tetragonal Ru2SnTa(213) surface (I4/mmm, tetragonal) was studied in r2SCAN meta-GGA, where its WF equals 4.0 eV. cubic Cu4PtYb(100) surface (F-43m, cubic) was studied in r2SCAN meta-GGA, where its WF equals 4.6 eV. tetragonal Ba2S7Th5(001) surface (I4/mmm, tetragonal) was studied in r²SCAN+rVV10, where its WF equals 2.6 eV. The (21-30) surface of ZrAgZn (P63/mmc) was studied in r2SCAN meta-GGA, where its WF equals 4.6 eV. Within r²SCAN+rVV10, orthorhombic Nb2Se4Sr(010) surface (Cmm2, orthorhombic) is found to have a WF of 2.2 eV. orthorhombic Pd3Ta(011) surface (Pmmn, orthorhombic) was studied in r2SCAN meta-GGA, where its WF equals 4.7 eV. The (10-14) surface of Ca3TbAu2As4 (R-3m) was studied in r2SCAN meta-GGA, where its WF equals 4.5 eV. The (0001) surface of Mn11Pt29 (R-3m) was studied in r2SCAN meta-GGA, where its WF equals 5.0 eV. tetragonal AsZr2(001) surface (P4/nmm, tetragonal) was studied in r²SCAN+rVV10, where its WF equals 4.8 eV. The (100) surface of Zr6ReZn5 (Cmmm) was studied in r2SCAN meta-GGA, where its WF equals 4.1 eV. Within r2SCAN meta-GGA, trigonal HgIr5Pb2Sn4(0001) surface (P-3m1, trigonal) (another termination) is found to have a WF of 3.7 eV. Within r2SCAN meta-GGA, rhombohedral CaO2Zr2(0001) surface (R-3m, rhombohedral) is found to have a WF of 3.5 eV. Within r2SCAN meta-GGA, orthorhombic C2Sc3(103) surface (Fddd, orthorhombic) is found to have a WF of 3.4 eV. The (311) surface of MoGa2 (Fddd) was studied in r2SCAN meta-GGA, where its WF equals 4.4 eV. Within r2SCAN meta-GGA, trigonal N4O2Ti9(11-22) surface (P-3c1, trigonal) is found to have a WF of 3.7 eV. Within r2SCAN meta-GGA, the (211) surface of La2AlRuO6 (P21/c) is found to have a WF of 4.3 eV. Within r2SCAN meta-GGA, rhombohedral Cu2La2Te(01-15) surface (R-3m, rhombohedral) is found to have a WF of 3.2 eV. orthorhombic CeLaN3(201) surface (Cmcm, orthorhombic) was studied in r2SCAN meta-GGA, where its WF equals 1.9 eV. Within r2SCAN meta-GGA, the (0001) surface of Y7Zr8N16 (R-3m) is found to have a WF of 6.3 eV. The (001) surface of ZrVSi (P4/nmm) was studied in DFT (PBEsol), where its WF equals 3.0 eV. Within r2SCAN meta-GGA, monoclinic Pd5Tl3(110) surface (C2/c, monoclinic) is found to have a WF of 4.2 eV. Within r2SCAN meta-GGA, tetragonal ordered Mg0.5Zn0.5Pt(100) surface (I4/mmm, tetragonal) is found to have a WF of 4.3 eV. Within DFT (PBEsol), hexagonal CoGeH2U(11-24) surface (P63/mmc, hexagonal) is found to have a WF of 3.9 eV. rhombohedral Hf2TaW3(01-12) surface (R-3m, rhombohedral) was studied in r2SCAN meta-GGA, where its WF equals 3.8 eV.